Computed values

DFT-HSE06 run on zinc-blende gallium antimonide, Si–vacancy defect pair (Si_Sb–V_Ga) (remark: Si_Sb–v_Ga can rearrange into a lower defect; shallow levels aren't counted) finished: highest stable charge state = -1 e, minimum stable charge = -3 e
r2SCAN with HSE06 band edges run on cubic zinc indium sulfide (Fd-3m), S-on-In antisite finished: donor level (+/0) above Ev = 1.12 eV, donor level (+/0) below Ec = 1.24 eV, acceptor level (0/-) above Ev = 1.79 eV, acceptor level (0/-) below Ec = 0.57 eV
r2SCAN+rVV10 run on ZrInI6 (C2) finished: Zr–I nearest-neighbor distance = 2.87 Å, In–I nearest-neighbor distance = 3.01 Å
DFT-r2SCAN run on In6Ba4O13 (Iba2), neutral vacancy on the O sublattice, site 8c at 0.13 0.13 0.5, O-rich finished: defect formation energy (no ionic relaxation) = 3.86 eV, change in net magnetic moment = 0.0 μB
r2SCAN with HSE06 band edges run on NbAlBaO5 (C2/c), vacancy on the Al sublattice, in the growth that favours it most finished: formation energy (EF = Eg/2) = 1.98 eV
DD-RSH-CAM run on ordered Ga0.5Al0.5N (Pmc21), N-on-Ga antisite finished: double donor level (2+/+) above Ev = 1.45 eV, double donor level (2+/+) below Ec = 3.57 eV, donor level (+/0) above Ev = 2.59 eV, donor level (+/0) below Ec = 2.43 eV
DFT-r2SCAN run on NbSnSe2 (P63/mmc), (10-11)-oriented surface, half a layer of Sn termination above Se finished: surface energy γ = 0.83 J/m²
DFT-r2SCAN run on zinc-blende aluminum arsenide, Cl diffusing interstitially, charge state -1 (remark: r2SCAN's barrier changed by -0.40 eV from the smaller supercell to the larger, so it may not be converged in the cell's size) finished: 3D migration barrier = 1.24 eV
DFT-HSE06 run on sarcopside-type nickel phosphate, (001)-oriented surface, Ni termination above O, from the bulk band edges finished: valence band maximum below the vacuum level = 7.09 eV
DFT-r2SCAN run on Heusler Ni2MnSb (Fm-3m), (100) surface, ending in half a plane of MnSb over 2 Ni finished: sphere-integrated magnetisation of the outermost manganese atoms = 4.04 μB
DFT-r2SCAN run on BeMgO2 (Pna21), (110)-oriented surface, O termination above Be, O and Mg, from the bulk band edges finished: conduction band minimum below the vacuum level = 1.09 eV
r2SCAN with HSE06 band edges run on Ruddlesden-Popper SrLa2Al2O7 (I4/mmm), Mg on La's site (remark: further charges may be stable) finished: number of unpaired electrons per defect of charge 0 = 1, number of unpaired electrons per defect of charge -1 = 0.00